{"formula": "Ga2Al3P3As2", "sg": "Cm", "case": "neutral Ga vacancy (next to 2 As and 2 P), 30-atom cell", "xc": "PBEsol", "mean outward displacement of first-shell atoms from the defect site [angstrom]": -0.203, "displacement d_max of the most displaced host atom [angstrom]": 0.234}
{"formula": "TaMo3S6Te2", "sg": "P-6m2", "case": "neutral S vacancy (site 2 of 3), 36-atom cell", "xc": "PBE+D3(BJ)", "mean outward displacement of first-shell atoms from the defect site [angstrom]": 0.188, "displacement d_max of the most displaced host atom [angstrom]": 0.449}
{"formula": "4Hb-tantalum(IV) selenide", "sg": "P63/mmc", "case": "neutral Ta vacancy (site 2 of 2), 36-atom host supercell", "xc": "r²SCAN+D3(BJ)", "mean outward displacement of first-shell atoms from the defect site [angstrom]": -0.007, "displacement d_max of the most displaced host atom [angstrom]": 0.086}
{"formula": "tungsten mononitride (WN)", "sg": "P63mc", "case": "neutral W vacancy, 36-atom host supercell", "xc": "PBE", "mean outward displacement of first-shell atoms from the defect site [angstrom]": 0.068, "displacement d_max of the most displaced host atom [angstrom]": 0.271}
{"formula": "BiCo4Zr4Sb3", "sg": "P-43m", "case": "neutral Zr-on-Co antisite defect, 24-atom host supercell", "xc": "PBE", "mean outward displacement of first-shell atoms from the defect site [angstrom]": 0.145, "displacement d_max of the most displaced host atom [angstrom]": 0.189}
{"formula": "GePb2", "sg": "I-4m2", "case": "neutral Ge-on-Pb antisite (next to 2 Ge and 2 Pb), 30-atom cell", "xc": "PBE", "mean outward displacement of first-shell atoms from the defect site [angstrom]": -0.224, "displacement d_max of the most displaced host atom [angstrom]": 0.232}
{"formula": "AlWZrC", "sg": "P-6m2", "case": "neutral C vacancy, 32-atom host supercell", "xc": "PBEsol", "mean outward displacement of first-shell atoms from the defect site [angstrom]": 0.018, "displacement d_max of the most displaced host atom [angstrom]": 0.057}
{"formula": "Al2GaSb3", "sg": "P3m1", "case": "neutral Sb vacancy (next to 4 Al), 24-atom host supercell", "xc": "PBE", "mean outward displacement of first-shell atoms from the defect site [angstrom]": -0.260, "displacement d_max of the most displaced host atom [angstrom]": 0.782}
{"formula": "Fe2CaPAs", "sg": "I4mm", "case": "neutral P vacancy, 25-atom host supercell", "xc": "PBEsol", "mean outward displacement of first-shell atoms from the defect site [angstrom]": -0.153, "displacement d_max of the most displaced host atom [angstrom]": 0.160}
{"formula": "In2PN", "sg": "P-4m2", "case": "neutral P vacancy, 32-atom host supercell", "xc": "PBE", "mean outward displacement of first-shell atoms from the defect site [angstrom]": -0.225, "displacement d_max of the most displaced host atom [angstrom]": 0.373}
{"formula": "Mo4TaSc", "sg": "F-43m", "case": "neutral Mo-on-Sc antisite defect, 24-atom host supercell", "xc": "PBE", "mean outward displacement of first-shell atoms from the defect site [angstrom]": -0.009, "displacement d_max of the most displaced host atom [angstrom]": 0.015}
{"formula": "InNbScC", "sg": "P63mc", "case": "neutral Nb-on-In antisite defect, 32-atom host supercell", "xc": "PBE", "mean outward displacement of first-shell atoms from the defect site [angstrom]": -0.016, "displacement d_max of the most displaced host atom [angstrom]": 0.050}
{"formula": "pyrite-type nickel diarsenide", "case": "neutral Ni vacancy, 24-atom host supercell", "xc": "PBE", "mean outward displacement of first-shell atoms from the defect site [angstrom]": -0.031, "displacement d_max of the most displaced host atom [angstrom]": 0.075}
{"formula": "SnSi3O8", "sg": "Cmmm", "case": "neutral O vacancy (next to 2 Si and 1 Sn), 24-atom host supercell", "xc": "r2SCAN", "mean outward displacement of first-shell atoms from the defect site [angstrom]": -0.087, "displacement d_max of the most displaced host atom [angstrom]": 0.504}
{"formula": "calcite calcium carbonate", "case": "neutral C vacancy, 30-atom host supercell", "xc": "r2SCAN", "mean outward displacement of first-shell atoms from the defect site [angstrom]": -0.457, "displacement d_max of the most displaced host atom [angstrom]": 1.048}
{"formula": "Al5PAs4", "sg": "R3m", "case": "neutral As-on-Al antisite defect (site 3 of 5), 40-atom host supercell", "xc": "PBEsol", "mean outward displacement of first-shell atoms from the defect site [angstrom]": 0.124, "displacement d_max of the most displaced host atom [angstrom]": 0.142}
{"formula": "NbTaO5", "sg": "Pm", "case": "neutral O vacancy (site 5 of 5), 28-atom host supercell", "xc": "PBE", "mean outward displacement of first-shell atoms from the defect site [angstrom]": 0.313, "displacement d_max of the most displaced host atom [angstrom]": 0.372}
{"formula": "wurtzite CdSe", "sg": "P63mc", "case": "neutral Se vacancy, 36-atom cell", "xc": "PBEsol", "mean outward displacement of first-shell atoms from the defect site [angstrom]": -0.310, "displacement d_max of the most displaced host atom [angstrom]": 0.747}
{"formula": "SnRb2Br3Cl3", "sg": "Fmm2", "case": "neutral Sn vacancy, 36-atom host supercell", "xc": "r2SCAN", "mean outward displacement of first-shell atoms from the defect site [angstrom]": -0.330, "displacement d_max of the most displaced host atom [angstrom]": 2.023}
{"formula": "SnMg2GeO6", "sg": "R3", "case": "neutral Ge-on-Mg antisite defect (site 1 of 2), 40-atom host supercell", "xc": "PBEsol", "mean outward displacement of first-shell atoms from the defect site [angstrom]": 0.103, "displacement d_max of the most displaced host atom [angstrom]": 0.190}
{"formula": "Zr3WS2Se6", "sg": "P3m1", "case": "neutral Se vacancy (site 6 of 6), 36-atom host supercell", "xc": "rVV10", "mean outward displacement of first-shell atoms from the defect site [angstrom]": 0.311, "displacement d_max of the most displaced host atom [angstrom]": 1.530}
{"formula": "rosiaite (lead metaantimonate)", "case": "neutral Sb vacancy, 27-atom host supercell", "xc": "r2SCAN", "mean outward displacement of first-shell atoms from the defect site [angstrom]": 0.238, "displacement d_max of the most displaced host atom [angstrom]": 0.307}
{"formula": "Mo5W3N8", "sg": "Cm", "case": "neutral N vacancy (site 3 of 6), 32-atom host supercell", "xc": "r2SCAN", "mean outward displacement of first-shell atoms from the defect site [angstrom]": 0.032, "displacement d_max of the most displaced host atom [angstrom]": 0.181}
{"formula": "Sn3SiGe4", "sg": "P3m1", "case": "neutral Ge vacancy (site 2 of 4), 32-atom host supercell", "xc": "PBEsol", "mean outward displacement of first-shell atoms from the defect site [angstrom]": -0.500, "displacement d_max of the most displaced host atom [angstrom]": 1.783}
{"formula": "AlZr2N MAX phase", "case": "neutral Al-on-N antisite defect, 32-atom host supercell", "xc": "PBEsol", "mean outward displacement of first-shell atoms from the defect site [angstrom]": 0.204, "displacement d_max of the most displaced host atom [angstrom]": 0.206}
{"formula": "ScInAl2O6", "sg": "R3", "case": "neutral Sc vacancy, 40-atom cell", "xc": "PBEsol", "mean outward displacement of first-shell atoms from the defect site [angstrom]": 0.195, "displacement d_max of the most displaced host atom [angstrom]": 0.237}
{"formula": "Ta3GeSi5", "sg": "C2", "case": "neutral Ta vacancy (10-fold site), 27-atom host supercell", "xc": "PBE", "mean outward displacement of first-shell atoms from the defect site [angstrom]": -0.069, "displacement d_max of the most displaced host atom [angstrom]": 0.148}
{"formula": "WNbS3Se", "sg": "P3m1", "case": "neutral S-on-W antisite defect, 24-atom host supercell", "xc": "rev-vdW-DF2", "mean outward displacement of first-shell atoms from the defect site [angstrom]": 0.061, "displacement d_max of the most displaced host atom [angstrom]": 0.150}
{"formula": "In3GaO6", "sg": "R3", "case": "neutral In vacancy (site 2 of 3), 40-atom cell", "xc": "PBE", "mean outward displacement of first-shell atoms from the defect site [angstrom]": 0.182, "displacement d_max of the most displaced host atom [angstrom]": 0.371}
{"formula": "iron orthotantalate (FeTaO4)", "sg": "P21/c", "case": "neutral Ta vacancy, 36-atom host supercell", "xc": "PBE", "mean outward displacement of first-shell atoms from the defect site [angstrom]": 0.193, "displacement d_max of the most displaced host atom [angstrom]": 0.381}
{"formula": "Hf3S5Se", "sg": "P3m1", "case": "neutral Hf vacancy (site 2 of 3), 36-atom cell", "xc": "r²SCAN+D3(BJ)", "mean outward displacement of first-shell atoms from the defect site [angstrom]": 0.003, "displacement d_max of the most displaced host atom [angstrom]": 0.041}
{"formula": "BaPtSi", "sg": "P213", "case": "neutral Pt vacancy, 24-atom cell", "xc": "PBE", "mean outward displacement of first-shell atoms from the defect site [angstrom]": 0.141, "displacement d_max of the most displaced host atom [angstrom]": 0.258}